Computed values

1. (100)-oriented ZrAsS surface (Immm), film thickness 7.2 Å: r2SCAN surface energy 1.30 J/m2
2. (101)-oriented Ga$_{2}$HgPo$_{4}$ surface (I$\bar{4}$2m), film thickness 11.0 Å: r2SCAN+SOC (remark: doubtful: it includes the strain energy of another functional's geometry) surface energy 0.30 J/m2
3. (100)-oriented Ag$_{8}$Sb surface (I4/mmm), film thickness 13.0 Å: HSE06 (remark: doubtful: it includes the strain energy of another functional's geometry) surface energy 0.85 J/m2
4. (11$\bar{2}$0)-oriented InTi$_{2}$N surface (R$\bar{3}$m), film thickness 6.1 Å: r2SCAN surface energy 1.81 J/m2
5. (101)-oriented AgY$_{4}$ surface (I4/mmm), film thickness 6.9 Å: SevenNet-l3i5 (machine-learned potential) surface energy 0.63 J/m2
6. Ag2SnS2Te (Cmc21), (100) surface, 6.1 Å film: GAM (remark: doubtful: it includes the strain energy of another functional's geometry) surface energy 0.18 J/m2
7. (100)-oriented ordered Mg$_{0.5}$Zn$_{0.5}$O surface (Pmma), film thickness 19.1 Å: vdW-DF2 (remark: doubtful: it includes the strain energy of another functional's geometry) surface energy 0.64 J/m2
8. (110)-oriented Al$_{5}$Ni$_{4}$Ru surface (P4/mmm), film thickness 8.2 Å: PBEsol surface energy 1.92 J/m2
9. (100)-oriented Ti$_{3}$Nb$_{2}$C$_{5}$ surface (C2/m), film thickness 13.3 Å: PBEsol surface energy 3.99 J/m2
10. (100)-oriented Ag$_{3}$SiTe$_{4}$ surface (I$\bar{4}$2m), film thickness 12.3 Å: HSE06 (remark: doubtful: it includes the strain energy of another functional's geometry) surface energy 0.22 J/m2
11. BaCu2Al (P63/mmc), (10-10) surface, 7.4 Å film: optPBE-vdW (remark: doubtful: it includes the strain energy of another functional's geometry) surface energy 1.02 J/m2
12. (010)-oriented CuAgLa$_{2}$ surface (Pmn2$_{1}$), film thickness 15.0 Å: r2SCAN surface energy 0.97 J/m2
13. TiTa4Mo5 (P4/mmm), (110) surface, 6.8 Å film: PET-OMAD-S (machine-learned potential) surface energy 2.78 J/m2
14. (110)-oriented Au$_{4}$Ca$_{3}$Ge$_{2}$ surface (C2/m), film thickness 8.2 Å: PBEsol surface energy 1.03 J/m2
15. (10$\bar{1}$0)-oriented CrGe surface (P6/mmm), film thickness 14.3 Å: LDA (remark: doubtful: it includes the strain energy of another functional's geometry) surface energy 2.11 J/m2
16. (10$\bar{1}$0)-oriented NiSn$_{2}$F$_{6}$ surface (P$\bar{3}$), film thickness 15.2 Å: PBEsol+U (remark: doubtful: it includes the strain energy of another functional's geometry) surface energy 0.40 J/m2
17. NiBi4 (P4/nbm), (100) surface, 9.7 Å film: SevenNet-0 (machine-learned potential) surface energy 0.29 J/m2
18. Ir7Rh2 (P-31m), (10-10) surface, 8.1 Å film: r2SCAN+SOC surface energy 2.93 J/m2
19. Hf5RhSb2 (I4/mcm), (101) surface, 4.9 Å film: HSE06 (remark: doubtful: it includes the strain energy of another functional's geometry) surface energy 1.44 J/m2
20. MnRhNiGa (F-43m), (110) surface, 8.3 Å film: PBEsol surface energy 1.85 J/m2
21. (010)-oriented LaSeO$_{3}$F surface (P2$_{1}$/m), film thickness 14.7 Å: HSE06 (remark: doubtful: the cells may differ in a second way, such as a distortion that only some of them made, so their differences needn't come from the stated change) surface energy 0.36 J/m2
22. (001)-oriented AgS$_{2}$ surface (Pa$\bar{3}$), film thickness 12.2 Å: PBEsol surface energy 0.30 J/m2
23. InGa4NAs4 (Cm), (010) surface, 5.9 Å film: PBEsol surface energy 0.61 J/m2
24. (100)-oriented InAgS$_{2}$ surface (Pmn2$_{1}$), film thickness 6.2 Å: r2SCAN surface energy 0.36 J/m2